Simulation summary

Formula  Symmetry  Case  Method  Remark  Result
orthorhombic WMoSe₄  Cmm2  p-type transport  r2SCAN+SOC  The undoped crystal's own electrons and holes change the coefficient by 10 μV/K or more up to 10¹⁸ per cm³ at 900 K, and the second set's often at heavier doping and lower temperature too. Those values hang on the gap, and on giving electrons and holes the same relaxation time. r2SCAN usually makes a gap too narrow. HSE06 gives these bands a gap of 1.43 eV  absolute Seebeck coefficient S(T = 300 K) at doping level N = 1e+18 cm⁻³ 489 μV K⁻¹; absolute Seebeck coefficient S(T = 300 K) at doping level N = 1e+19 cm⁻³ 294 μV K⁻¹; absolute Seebeck coefficient S(T = 300 K) at doping level N = 1e+20 cm⁻³ 125 μV K⁻¹; absolute Seebeck coefficient S(T = 300 K) at doping level N = 1e+21 cm⁻³ 47 μV K⁻¹
monoclinic BaTa₂N₄  Cc  -  DFT-HSE06  -  optical permittivity ε_opt 4.92; optical index n 2.22; double refraction 0.139; reflectivity below the band gap 0.143; electronic contribution to the polarizability 18.3 Å³ per formula unit
tetragonal Ag₆TaVS₈  P-4m2  p-type transport  HSE06+SOC  -  absolute Seebeck coefficient S(T = 600 K) at doping level N = 1e+18 cm⁻³ 682 μV K⁻¹; absolute Seebeck coefficient S(T = 600 K) at doping level N = 1e+19 cm⁻³ 484 μV K⁻¹; absolute Seebeck coefficient S(T = 600 K) at doping level N = 1e+20 cm⁻³ 292 μV K⁻¹; absolute Seebeck coefficient S(T = 600 K) at doping level N = 1e+21 cm⁻³ 118 μV K⁻¹
monoclinic MnTiVSe₄  Cm  -  DFT-r2SCAN  may be too low, without LO-TO splitting  largest phonon frequency in the Brillouin zone 319 1/cm